Relaxed structures from a DFT study of Ge on Ga's site in Ga3AlP4 (P-43m)

They can include metastable forms and reference structures, such as a clean host or a free molecule. Learned potentials proposed many of the starting structures, and made any amorphous part.

A periodic cell (Al6Ga17GeP24, charge +1), relaxed in r2SCAN:
48
Lattice="-5.4595 -5.4595 5.4595 -5.4595 5.4595 5.4595 -5.4595 0 -10.9189" pbc="T T T"
P -6.822 1.379 -6.831
P -9.561 4.104 -6.812
Ga -8.18 -2.698 -5.471
Al -10.897 0.004 -5.467
Al -5.429 0.004 -5.459
Ga -8.194 2.763 -5.446
P -9.553 -4.081 -4.088
P -12.279 -1.374 -4.085
P -6.812 -1.356 -4.106
P -9.548 1.368 -4.098
Ga -8.175 0.007 -2.754
Ge -10.917 -2.728 -2.729
Ga -13.657 0.007 -2.706
Ga -2.727 -0.004 -2.729
Ga -10.917 2.735 -2.73
Ga -5.461 2.727 -2.715
P -9.554 -1.373 -1.375
P -4.09 -1.368 -1.369
P -12.285 1.368 -1.36
P -6.83 1.355 -1.36
P -9.55 4.087 -1.362
Ga -8.176 -2.757 0.006
Al -10.936 0.004 0.007
Al -5.457 -0.008 -0.006
Al -0.027 0.003 -0.001
Ga -8.182 2.725 0.006
P -9.554 -4.089 1.374
P -12.285 -1.355 1.379
P -6.826 -1.366 1.355
P -9.545 1.351 1.357
P -4.108 1.37 1.368
P -6.824 4.091 1.371
Ga -5.453 -2.732 2.713
Ga -8.187 -0.011 2.729
Ga -2.735 0.001 2.698
Ga -10.903 2.729 2.718
Ga -5.47 2.728 2.744
Ga -13.641 0 2.763
P -6.82 -4.087 4.085
P -9.548 -1.366 4.104
P -4.089 -1.356 4.081
P -6.83 1.35 4.104
P -12.266 1.369 4.092
Ga -8.199 -2.757 5.452
Al -10.916 -0.008 5.467
Ga -8.191 2.726 5.454
P -9.543 1.355 6.821
P -6.825 4.087 6.823

A periodic cell (Al6Ga17GeP24, charge -1), relaxed in r2SCAN with forces of up to 0.17 eV/Å left:
48
Lattice="-5.4595 -5.4595 5.4595 -5.4595 5.4595 5.4595 -5.4595 0 -10.9189" pbc="T T T"
P -6.839 1.324 -6.816
Ga -8.192 -2.699 -5.454
Al -10.899 0.005 -5.458
Al -5.452 -0.004 -5.457
Ga -8.174 2.76 -5.473
P -9.52 -4.146 -4.121
P -6.813 -1.353 -4.092
P -9.541 1.383 -4.107
P -4.09 1.361 -4.088
Ge -10.906 -2.711 -2.735
Ga -13.656 0.011 -2.708
Ga -8.182 0.01 -2.749
Ga -2.727 -0.011 -2.729
Ga -5.448 2.718 -2.722
Ga -10.915 2.754 -2.733
P -4.098 -1.377 -1.358
P -12.285 1.383 -1.362
P -6.824 1.365 -1.366
P -9.548 4.1 -1.361
P -9.533 -1.312 -1.331
Ga -8.192 -2.742 -0.002
Al -10.938 0.011 0.004
Al -5.468 -0.004 -0.005
Ga -8.188 2.719 0
P -12.266 -1.371 1.372
P -6.83 -1.369 1.363
P -1.369 -1.36 1.361
P -9.557 1.367 1.361
P -4.105 1.359 1.355
P -6.816 4.078 1.359
Ga -5.467 -2.741 2.723
Ga -13.627 -0.016 2.741
Ga -8.188 0.012 2.728
Ga -2.744 -0.013 2.717
Ga -10.918 2.721 2.734
Ga -5.458 2.714 2.731
P -6.826 -4.097 4.092
P -9.542 -1.37 4.096
P -4.108 -1.369 4.088
P -12.275 1.36 4.108
P -6.824 1.361 4.106
Ga -8.184 -2.745 5.466
Al -10.909 -0.005 5.464
Ga -8.191 2.718 5.461
Al -5.464 5.455 5.457
P -6.847 -1.32 6.806
P -9.554 1.367 6.826
P -9.563 -1.358 9.554

A periodic cell (Al6Ga17GeP24, atomic moments summing to 0.4 μB), relaxed in r2SCAN with forces of up to 0.13 eV/Å left:
48
Lattice="-5.4595 -5.4595 5.4595 -5.4595 5.4595 5.4595 -5.4595 0 -10.9189" pbc="T T T"
P -6.822 1.347 -6.827
Ga -8.179 -2.705 -5.467
Al -10.892 0.001 -5.467
Al -5.433 -0.004 -5.462
Ga -8.177 2.757 -5.465
P -9.529 -4.119 -4.109
P -6.806 -1.359 -4.104
P -9.537 1.37 -4.107
P -4.086 1.361 -4.091
Ga -8.172 0.003 -2.755
Ge -10.905 -2.727 -2.738
Ga -13.65 0.006 -2.712
Ga -2.72 -0.012 -2.733
Ga -10.908 2.74 -2.738
Ga -5.448 2.717 -2.722
P -4.087 -1.377 -1.366
P -9.54 -1.348 -1.358
P -12.277 1.372 -1.366
P -6.822 1.355 -1.367
P -9.542 4.089 -1.367
Ga -8.18 -2.752 -0.002
Al -10.93 0.004 0.002
Al -5.457 -0.01 -0.008
Ga -8.18 2.718 -0.001
P -12.268 -1.369 1.371
P -6.823 -1.371 1.356
P -9.545 1.355 1.356
P -4.099 1.36 1.357
P -6.814 4.081 1.36
Ga -5.455 -2.739 2.716
Ga -13.627 -0.013 2.747
Ga -8.182 -0.003 2.726
Ga -2.732 -0.01 2.705
Ga -10.906 2.721 2.723
Ga -5.457 2.717 2.732
P -6.817 -4.097 4.086
P -9.54 -1.372 4.096
P -4.091 -1.367 4.082
P -12.266 1.36 4.097
P -6.82 1.352 4.1
Ga -8.185 -2.753 5.456
Al -10.906 -0.009 5.462
Ga -8.184 2.717 5.454
Al -5.467 5.455 5.453
P -6.826 -1.35 6.817
P -9.544 1.359 6.821
P -6.821 4.09 6.817
P -9.556 -1.36 9.554

A periodic cell (Al6Ga17GeP24, charge -1), relaxed in r2SCAN with forces of up to 0.16 eV/Å left:
48
Lattice="-5.4595 -5.4595 5.4595 -5.4595 5.4595 5.4595 -5.4595 0 -10.9189" pbc="T T T"
P -6.869 1.326 -6.762
Al -10.931 -5.425 -5.423
Ga -8.141 -2.708 -5.443
Al -10.9 0.018 -5.44
Al -5.426 0.012 -5.445
Ga -8.192 2.768 -5.444
P -9.436 -4.131 -4.109
P -6.803 -1.33 -4.078
P -9.523 1.372 -4.088
P -12.283 4.075 -4.078
Ge -11.625 -3.475 -3.469
Ga -5.463 2.724 -2.75
Ga -5.459 -2.725 -2.73
Ga -13.661 0.023 -2.678
Ga -8.213 -0.024 -2.66
Ga -2.727 0.001 -2.731
Ga -10.911 2.713 -2.734
P -9.616 -1.408 -1.426
P -4.089 -1.363 -1.359
P -6.807 1.378 -1.356
P -9.541 4.095 -1.362
P -6.812 -4.062 -1.332
P -12.261 1.371 -1.344
Ga -8.224 -2.642 -0.032
Al -10.845 -0.021 -0.023
Al -5.448 0.016 0.009
Ga -8.173 2.737 0.005
P -9.523 -4.078 1.362
P -12.261 -1.346 1.366
P -6.815 -1.343 1.369
P -9.539 1.385 1.37
P -4.081 1.375 1.373
P -6.81 4.105 1.367
Ga -5.48 -2.739 2.724
Ga -8.183 0.015 2.727
Ga -5.455 2.726 2.727
Ga -13.594 -0.004 2.773
Ga -2.768 -0.049 2.769
P -6.833 -4.085 4.083
P -4.129 -1.407 4.127
P -9.59 -1.336 4.06
P -6.812 1.366 4.1
P -4.123 4.099 4.107
Ga -8.224 -2.69 5.417
Al -10.913 0.022 5.465
Ga -8.18 2.723 5.467
P -6.876 -1.297 6.798
P -9.547 1.37 6.842

A periodic cell (Al12Ga35GeP48, charge +1), relaxed in r2SCAN:
96
Lattice="5.4595 10.9189 5.4595 5.4595 5.4595 -10.9189 -5.4595 10.9189 -5.4595" pbc="T T T"
P 1.36 17.752 -15.01
Ga 2.741 16.371 -13.618
P 4.097 12.279 -12.279
P 1.364 15.006 -12.284
P 4.093 23.199 -12.278
Ga 2.737 13.647 -10.913
Al 0.031 16.371 -10.907
Ga 2.744 19.082 -10.904
P 1.365 12.282 -9.557
P -1.367 15.024 -9.564
P 4.094 15.018 -9.554
P 4.089 20.48 -9.557
P 4.097 9.554 -9.548
P 1.365 17.747 -9.545
Ge 5.462 8.19 -8.186
Ga 2.721 10.937 -8.162
Ga 0 13.654 -8.186
Ga 5.46 13.659 -8.188
Ga 2.736 16.378 -8.181
Ga 0.001 19.111 -8.179
Ga 5.459 19.105 -8.189
Ga 2.728 21.84 -8.186
Ga 5.458 24.559 -8.189
P 4.102 6.832 -6.825
P 1.356 9.56 -6.827
P 6.823 9.552 -6.828
P -1.373 12.286 -6.819
P 4.098 12.295 -6.821
P 1.364 15.018 -6.823
P 6.825 15.02 -6.825
P 4.095 17.749 -6.82
P 1.366 20.478 -6.825
P 6.828 20.479 -6.822
P 4.095 23.204 -6.822
Al -0.003 10.926 -5.453
Ga 8.183 13.646 -5.465
Ga -2.72 13.681 -5.47
Ga 2.728 13.656 -5.454
Al 0.007 16.385 -5.458
Al 5.454 16.375 -5.463
Al 10.891 16.371 -5.467
Ga 2.728 19.111 -5.457
Ga 8.178 19.085 -5.471
Al 5.456 21.836 -5.458
Ga 2.72 8.222 -5.448
Al 5.437 10.929 -5.448
P 1.367 6.828 -4.108
P -1.376 9.563 -4.095
P 4.095 9.56 -4.086
P 1.363 12.288 -4.097
P 6.825 12.281 -4.102
P -1.359 15.019 -4.092
P 4.094 15.019 -4.094
P 9.552 15.007 -4.096
P 1.365 17.749 -4.092
P 6.814 17.749 -4.097
P 4.091 20.48 -4.094
Ga 8.181 16.373 -2.757
Ga -2.729 5.462 -2.733
Ga 2.736 5.47 -2.732
Ga 0.002 8.194 -2.728
Ga 2.729 10.93 -2.724
Ga 0.009 13.652 -2.727
Ga 5.458 13.65 -2.733
Ga 2.73 16.382 -2.727
Ga -0.003 19.11 -2.729
Ga 5.448 19.111 -2.73
Ga 2.724 21.841 -2.731
P 1.363 4.102 -1.375
P 4.097 6.826 -1.361
P 1.367 9.559 -1.367
P -1.352 12.285 -1.361
P 4.101 12.287 -1.362
P 1.367 15.018 -1.365
P 6.834 15.023 -1.371
P 4.096 17.747 -1.362
P 1.361 20.484 -1.356
Al 0.026 5.471 -0.007
Ga 2.736 8.196 -0.003
Al 0.009 10.915 0.007
Al 5.461 10.918 0.001
Ga 8.189 13.649 -0.003
Ga 2.734 13.652 -0.001
Al 0.004 16.375 0
Al 5.459 16.377 -0.006
Ga 2.726 19.108 -0.001
P 1.364 6.837 1.364
P 4.094 9.559 1.366
P 1.366 12.291 1.361
P 6.823 12.288 1.36
P 4.095 15.02 1.364
P 1.363 17.746 1.361
Ga 2.741 5.477 2.707
Ga 2.725 10.92 2.724
Ga 5.46 13.651 2.721
P 4.096 12.288 4.087

A periodic cell (Al12Ga35GeP48, charge -1), relaxed in r2SCAN:
96
Lattice="5.4595 10.9189 5.4595 5.4595 5.4595 -10.9189 -5.4595 10.9189 -5.4595" pbc="T T T"
Ga 2.732 10.928 -13.64
Ga 0 13.674 -13.649
P 4.087 12.282 -12.252
P 1.36 15.05 -12.286
P 4.08 17.762 -12.292
Ga 2.748 8.188 -10.904
Al 0.015 10.922 -10.923
Al 5.458 10.909 -10.896
Ga -2.724 13.654 -10.915
Ga 2.723 13.657 -10.921
Al -0.028 16.376 -10.897
Al 5.447 16.395 -10.926
Ga 2.725 19.137 -10.924
Al 5.461 21.846 -10.915
P 1.387 12.279 -9.566
P 4.091 15.029 -9.56
P 1.356 17.762 -9.567
P 4.111 9.551 -9.54
P -1.357 15.004 -9.539
P 4.101 20.481 -9.547
P 6.822 23.216 -9.55
Ga 0.003 8.199 -8.186
Ga -2.72 10.931 -8.183
Ga 2.753 10.91 -8.185
Ga 0.024 13.632 -8.204
Ga 5.457 13.659 -8.192
Ga 2.724 16.392 -8.199
Ga 5.464 19.11 -8.183
Ga 2.734 21.849 -8.188
Ge 5.523 8.077 -8.136
P 1.355 9.574 -6.819
P 6.858 9.661 -6.782
P -1.336 12.298 -6.842
P 4.094 12.302 -6.821
P 1.367 15.023 -6.838
P 6.823 15.024 -6.828
P 4.095 17.748 -6.825
P 1.364 20.484 -6.828
P 6.834 20.469 -6.822
P 4.105 23.214 -6.824
P 3.955 6.771 -6.696
Al 0.011 5.474 -5.453
Ga -2.724 8.195 -5.459
Al -0.011 10.925 -5.454
Ga -2.692 13.663 -5.514
Ga 2.728 13.661 -5.462
Ga 8.193 13.656 -5.459
Al 0.005 16.379 -5.476
Al 5.46 16.383 -5.457
Ga 2.734 19.117 -5.463
Ga 2.676 8.205 -5.418
Al 5.463 10.952 -5.449
P -3.982 12.22 -4.263
P 1.338 6.844 -4.068
P -1.35 9.542 -4.087
P 4.084 9.579 -4.097
P 1.357 12.3 -4.097
P 6.822 12.306 -4.082
P -1.368 15.036 -4.109
P 4.097 15.018 -4.091
P 9.554 15.044 -4.099
P 1.373 17.739 -4.116
P 6.821 17.749 -4.093
P 4.099 20.486 -4.099
Ga -2.716 10.921 -2.761
Ga 0.003 2.738 -2.729
Ga 2.73 5.467 -2.738
Ga -0.015 8.174 -2.698
Ga 5.452 8.203 -2.737
Ga 2.717 10.926 -2.724
Ga 5.453 13.646 -2.708
Ga -0.01 13.664 -2.736
Ga 2.734 16.383 -2.731
Ga 8.162 16.375 -2.706
Ga 0.019 19.1 -2.744
P 1.365 4.115 -1.372
P 4.094 6.837 -1.369
P 1.351 9.568 -1.361
P 4.082 12.283 -1.354
P 1.361 15.025 -1.367
P 6.81 15.009 -1.354
P -1.35 17.757 -1.367
P 4.1 17.751 -1.365
P 1.375 20.459 -1.391
Ga 2.726 8.201 -0.003
Al 5.461 10.924 0.004
Ga 2.728 13.66 0.003
Al 0.025 21.821 -0.045
P 1.363 6.842 1.358
P 4.099 9.559 1.361
P 1.359 12.293 1.359
P 6.825 12.291 1.365
P 4.095 15.028 1.364
Ga 2.733 5.489 2.729
Ga 2.731 10.925 2.724
P 4.098 12.286 4.088

A periodic cell (Al12Ga35GeP48, atomic moments summing to 0.5 μB), relaxed in r2SCAN:
96
Lattice="5.4595 10.9189 5.4595 5.4595 5.4595 -10.9189 -5.4595 10.9189 -5.4595" pbc="T T T"
Ga 2.73 10.925 -13.642
Ga -0.001 13.651 -13.648
P 4.093 12.279 -12.265
P 1.359 15.029 -12.287
Al 0.008 10.92 -10.92
Ga 2.727 13.65 -10.922
Al -0.003 16.372 -10.901
Ga 2.727 19.105 -10.918
Al 5.459 21.841 -10.917
P 4.095 9.573 -9.557
P 1.377 12.281 -9.561
P 4.09 15.019 -9.559
P 1.358 17.75 -9.554
P 4.091 20.476 -9.558
P -1.363 15.014 -9.548
Ge 5.475 8.148 -8.172
Ga -0.006 8.193 -8.186
Ga -2.727 10.923 -8.186
Ga 2.731 10.925 -8.172
Ga 0.009 13.64 -8.196
Ga 5.458 13.657 -8.189
Ga 2.73 16.381 -8.188
Ga 5.46 19.107 -8.189
Ga 2.732 21.845 -8.19
P 4.03 6.807 -6.754
P 1.355 9.561 -6.821
P 6.836 9.605 -6.808
P -1.353 12.287 -6.833
P 4.096 12.295 -6.82
P 1.363 15.016 -6.831
P 6.826 15.017 -6.823
P 4.098 17.747 -6.823
P 1.368 20.483 -6.824
P 6.83 20.471 -6.822
P 4.097 23.207 -6.819
Ga 2.731 2.735 -5.457
Al 0.005 5.462 -5.457
Ga -2.728 8.194 -5.461
Al -0.007 10.924 -5.455
Ga -2.702 13.663 -5.496
Ga 2.728 13.658 -5.459
Ga 8.192 13.65 -5.456
Al 0.005 16.381 -5.468
Al 5.459 16.378 -5.458
Ga 2.731 19.111 -5.459
Ga 8.195 19.098 -5.458
Ga 2.692 8.204 -5.427
Al 5.447 10.934 -5.448
P -4.042 12.265 -4.173
P 1.345 6.833 -4.085
P -1.363 9.555 -4.093
P 4.084 9.563 -4.09
P 1.36 12.292 -4.099
P 6.822 12.29 -4.096
P -1.364 15.023 -4.103
P 4.096 15.018 -4.092
P 9.557 15.029 -4.093
P 1.366 17.743 -4.104
P 6.819 17.75 -4.094
P 4.096 20.482 -4.099
Ga 0.002 2.733 -2.734
Ga 2.728 5.467 -2.737
Ga -0.011 8.184 -2.715
Ga 5.457 8.198 -2.726
Ga -2.72 10.918 -2.734
Ga 2.724 10.931 -2.723
Ga 5.458 13.648 -2.723
Ga 0.001 13.657 -2.732
Ga 2.732 16.383 -2.73
Ga 8.177 16.379 -2.726
Ga 0.007 19.104 -2.733
P 1.367 4.103 -1.373
P 4.093 6.829 -1.367
P 1.36 9.562 -1.369
P -1.365 12.292 -1.368
P 4.095 12.287 -1.356
P 1.364 15.023 -1.363
P 6.822 15.018 -1.364
P -1.363 17.746 -1.364
P 4.098 17.745 -1.359
P 1.367 20.474 -1.373
Al 0.016 5.463 0.003
Ga 2.73 8.199 -0.004
Al -0.002 10.92 -0.002
Al 5.461 10.92 0.005
Ga 2.73 13.653 0.003
Al 0.003 21.83 -0.022
P 1.364 6.839 1.36
P 4.096 9.556 1.366
P 1.36 12.288 1.36
P 6.827 12.287 1.364
P 4.093 15.023 1.366
P 1.366 17.749 1.362
Ga 2.735 5.478 2.716
Ga 2.727 10.92 2.725
P 4.097 12.285 4.088

A periodic cell (Al6Ga17GeP24, charge +1), relaxed in HSE06:
48
Lattice="-5.4595 -5.4595 5.4595 -5.4595 5.4595 5.4595 -5.4595 0 -10.9189" pbc="T T T"
P -6.822 1.379 -6.831
P -9.561 4.104 -6.812
Ga -8.18 -2.698 -5.471
Al -10.897 0.004 -5.467
Al -5.429 0.004 -5.459
Ga -8.194 2.763 -5.446
P -9.553 -4.081 -4.088
P -12.279 -1.374 -4.085
P -6.812 -1.356 -4.106
P -9.548 1.368 -4.098
Ga -8.175 0.007 -2.754
Ge -10.917 -2.728 -2.729
Ga -13.657 0.007 -2.706
Ga -2.727 -0.004 -2.729
Ga -10.917 2.735 -2.73
Ga -5.461 2.727 -2.715
P -9.554 -1.373 -1.375
P -4.09 -1.368 -1.369
P -12.285 1.368 -1.36
P -6.83 1.355 -1.36
P -9.55 4.087 -1.362
Ga -8.176 -2.757 0.006
Al -10.936 0.004 0.007
Al -5.457 -0.008 -0.006
Al -0.027 0.003 -0.001
Ga -8.182 2.725 0.006
P -9.554 -4.089 1.374
P -12.285 -1.355 1.379
P -6.826 -1.366 1.355
P -9.545 1.351 1.357
P -4.108 1.37 1.368
P -6.824 4.091 1.371
Ga -5.453 -2.732 2.713
Ga -8.187 -0.011 2.729
Ga -2.735 0.001 2.698
Ga -10.903 2.729 2.718
Ga -5.47 2.728 2.744
Ga -13.641 0 2.763
P -6.82 -4.087 4.085
P -9.548 -1.366 4.104
P -4.089 -1.356 4.081
P -6.83 1.35 4.104
P -12.266 1.369 4.092
Ga -8.199 -2.757 5.452
Al -10.916 -0.008 5.467
Ga -8.191 2.726 5.454
P -9.543 1.355 6.821
P -6.825 4.087 6.823

A periodic cell (Al6Ga17GeP24, net moment 1 μB), relaxed in HSE06:
48
Lattice="-5.4595 -5.4595 5.4595 -5.4595 5.4595 5.4595 -5.4595 0 -10.9189" pbc="T T T"
P -6.822 1.347 -6.827
Ga -8.179 -2.705 -5.467
Al -10.892 0.001 -5.467
Al -5.433 -0.004 -5.462
Ga -8.177 2.757 -5.465
P -9.529 -4.119 -4.109
P -6.806 -1.359 -4.104
P -9.537 1.37 -4.107
P -4.086 1.361 -4.091
Ga -8.172 0.003 -2.755
Ge -10.905 -2.727 -2.738
Ga -13.65 0.006 -2.712
Ga -2.72 -0.012 -2.733
Ga -10.908 2.74 -2.738
Ga -5.448 2.717 -2.722
P -4.087 -1.377 -1.366
P -9.54 -1.348 -1.358
P -12.277 1.372 -1.366
P -6.822 1.355 -1.367
P -9.542 4.089 -1.367
Ga -8.18 -2.752 -0.002
Al -10.93 0.004 0.002
Al -5.457 -0.01 -0.008
Ga -8.18 2.718 -0.001
P -12.268 -1.369 1.371
P -6.823 -1.371 1.356
P -9.545 1.355 1.356
P -4.099 1.36 1.357
P -6.814 4.081 1.36
Ga -5.455 -2.739 2.716
Ga -13.627 -0.013 2.747
Ga -8.182 -0.003 2.726
Ga -2.732 -0.01 2.705
Ga -10.906 2.721 2.723
Ga -5.457 2.717 2.732
P -6.817 -4.097 4.086
P -9.54 -1.372 4.096
P -4.091 -1.367 4.082
P -12.266 1.36 4.097
P -6.82 1.352 4.1
Ga -8.185 -2.753 5.456
Al -10.906 -0.009 5.462
Ga -8.184 2.717 5.454
Al -5.467 5.455 5.453
P -6.826 -1.35 6.817
P -9.544 1.359 6.821
P -6.821 4.09 6.817
P -9.556 -1.36 9.554

A periodic cell (Al6Ga17GeP24, charge -1), relaxed in HSE06:
48
Lattice="-5.4595 -5.4595 5.4595 -5.4595 5.4595 5.4595 -5.4595 0 -10.9189" pbc="T T T"
P -6.839 1.324 -6.816
Ga -8.192 -2.699 -5.454
Al -10.899 0.005 -5.458
Al -5.452 -0.004 -5.457
Ga -8.174 2.76 -5.473
P -9.52 -4.146 -4.121
P -6.813 -1.353 -4.092
P -9.541 1.383 -4.107
P -4.09 1.361 -4.088
Ge -10.906 -2.711 -2.735
Ga -13.656 0.011 -2.708
Ga -8.182 0.01 -2.749
Ga -2.727 -0.011 -2.729
Ga -5.448 2.718 -2.722
Ga -10.915 2.754 -2.733
P -4.098 -1.377 -1.358
P -12.285 1.383 -1.362
P -6.824 1.365 -1.366
P -9.548 4.1 -1.361
P -9.533 -1.312 -1.331
Ga -8.192 -2.742 -0.002
Al -10.938 0.011 0.004
Al -5.468 -0.004 -0.005
Ga -8.188 2.719 0
P -12.266 -1.371 1.372
P -6.83 -1.369 1.363
P -1.369 -1.36 1.361
P -9.557 1.367 1.361
P -4.105 1.359 1.355
P -6.816 4.078 1.359
Ga -5.467 -2.741 2.723
Ga -13.627 -0.016 2.741
Ga -8.188 0.012 2.728
Ga -2.744 -0.013 2.717
Ga -10.918 2.721 2.734
Ga -5.458 2.714 2.731
P -6.826 -4.097 4.092
P -9.542 -1.37 4.096
P -4.108 -1.369 4.088
P -12.275 1.36 4.108
P -6.824 1.361 4.106
Ga -8.184 -2.745 5.466
Al -10.909 -0.005 5.464
Ga -8.191 2.718 5.461
Al -5.464 5.455 5.457
P -6.847 -1.32 6.806
P -9.554 1.367 6.826
P -9.563 -1.358 9.554

A periodic cell (Al6Ga17GeP24, charge +1), relaxed in DD-RSH-CAM:
48
Lattice="-5.4595 -5.4595 5.4595 -5.4595 5.4595 5.4595 -5.4595 0 -10.9189" pbc="T T T"
P -6.808 1.382 -6.836
P -9.567 4.108 -6.809
Ga -8.181 -2.7 -5.469
Al -10.897 0.004 -5.465
Al -5.43 0.005 -5.459
Ga -8.194 2.76 -5.451
P -9.564 -4.079 -4.082
P -12.269 -1.375 -4.082
P -6.809 -1.352 -4.11
P -9.551 1.365 -4.103
P -4.098 1.367 -4.09
Ga -8.178 0.005 -2.753
Ge -10.917 -2.725 -2.73
Ga -13.658 0.006 -2.706
Ga -2.728 -0.007 -2.73
Ga -10.916 2.735 -2.73
Ga -5.46 2.728 -2.716
P -9.567 -1.375 -1.375
P -4.096 -1.364 -1.363
P -12.282 1.365 -1.356
P -6.828 1.352 -1.361
P -9.554 4.094 -1.359
Ga -8.177 -2.756 0.006
Al -10.937 0.005 0.008
Al -5.461 -0.006 -0.006
Al -0.025 0.006 0.001
Ga -8.183 2.725 0.004
P -12.282 -1.354 1.371
P -6.822 -1.363 1.352
P -9.55 1.347 1.353
P -4.109 1.363 1.363
P -6.82 4.095 1.364
Ga -5.454 -2.732 2.717
Ga -8.186 -0.01 2.73
Ga -2.733 0 2.699
Ga -10.905 2.728 2.719
Ga -5.468 2.727 2.74
Ga -13.639 -0.001 2.76
P -6.817 -4.094 4.091
P -9.551 -1.363 4.108
P -4.091 -1.352 4.088
P -6.822 1.347 4.108
P -12.265 1.364 4.097
Ga -8.197 -2.756 5.453
Al -10.915 -0.006 5.466
Ga -8.191 2.725 5.454
P -9.547 1.353 6.82
P -6.82 4.093 6.819

A periodic cell (Al6Ga17GeP24, net moment 1 μB), relaxed in DD-RSH-CAM:
48
Lattice="-5.4595 -5.4595 5.4595 -5.4595 5.4595 5.4595 -5.4595 0 -10.9189" pbc="T T T"
P -6.812 1.351 -6.83
Ga -8.181 -2.704 -5.467
Al -10.893 -0.001 -5.465
Al -5.436 -0.005 -5.464
Ga -8.176 2.756 -5.466
P -9.542 -4.111 -4.104
P -6.804 -1.357 -4.107
P -9.541 1.367 -4.111
P -4.092 1.356 -4.095
Ga -8.175 0.001 -2.755
Ge -10.908 -2.72 -2.736
Ga -13.649 0.001 -2.712
Ga -2.721 -0.01 -2.733
Ga -10.909 2.738 -2.735
Ga -5.448 2.72 -2.724
P -9.546 -1.353 -1.359
P -4.094 -1.369 -1.364
P -12.276 1.366 -1.361
P -6.819 1.354 -1.366
P -9.545 4.092 -1.361
Ga -8.179 -2.754 -0.001
Al -10.93 0 -0.001
Al -5.458 -0.005 -0.008
Al -0.006 -0.004 -0.003
Ga -8.177 2.718 0
P -12.267 -1.363 1.366
P -6.818 -1.367 1.351
P -9.55 1.35 1.351
P -4.099 1.355 1.357
P -6.809 4.087 1.357
Ga -5.454 -2.739 2.716
Ga -13.631 -0.012 2.745
Ga -8.182 -0.004 2.725
Ga -2.727 -0.012 2.705
Ga -10.904 2.72 2.722
Ga -5.457 2.717 2.731
P -6.81 -4.101 4.09
P -9.543 -1.367 4.101
P -4.094 -1.362 4.086
P -6.815 1.348 4.105
P -12.263 1.357 4.097
P -4.1 4.101 4.1
Ga -8.184 -2.755 5.454
Al -10.906 -0.006 5.462
Ga -8.186 2.719 5.451
P -6.818 -1.355 6.816
P -9.544 1.355 6.819
P -6.814 4.09 6.812

A periodic cell (Al6Ga17GeP24, charge -1), relaxed in DD-RSH-CAM:
48
Lattice="-5.4595 -5.4595 5.4595 -5.4595 5.4595 5.4595 -5.4595 0 -10.9189" pbc="T T T"
P -6.829 1.332 -6.815
Ga -8.191 -2.701 -5.457
Al -10.902 0.002 -5.456
Al -5.455 -0.005 -5.46
Ga -8.175 2.761 -5.473
P -9.529 -4.14 -4.122
P -6.811 -1.354 -4.096
P -9.546 1.377 -4.11
P -4.096 1.355 -4.094
Ge -10.906 -2.706 -2.736
Ga -13.654 0.008 -2.707
Ga -8.186 0.005 -2.749
Ga -2.727 -0.006 -2.73
Ga -5.447 2.718 -2.723
Ga -10.914 2.754 -2.734
P -4.102 -1.368 -1.354
P -12.278 1.377 -1.359
P -6.823 1.363 -1.366
P -9.55 4.101 -1.356
P -9.541 -1.319 -1.33
Ga -8.192 -2.743 0
Al -10.937 0.007 0.005
Al -5.469 0.003 -0.004
Ga -8.185 2.718 0.003
P -12.264 -1.368 1.369
P -6.825 -1.363 1.359
P -1.366 -1.36 1.354
P -9.561 1.362 1.359
P -4.103 1.354 1.356
P -6.811 4.088 1.355
Ga -5.468 -2.739 2.726
Ga -13.634 -0.017 2.737
Ga -8.188 0.011 2.729
Ga -2.736 -0.014 2.721
Ga -10.916 2.721 2.736
Ga -5.459 2.715 2.727
P -6.819 -4.102 4.098
P -9.548 -1.364 4.101
P -4.109 -1.364 4.094
P -12.276 1.357 4.107
P -6.819 1.357 4.109
P -4.108 4.102 4.096
Ga -8.184 -2.746 5.464
Al -10.909 0.003 5.463
Ga -8.193 2.717 5.458
Al -5.461 5.453 5.458
P -6.842 -1.325 6.807
P -9.557 1.366 6.827
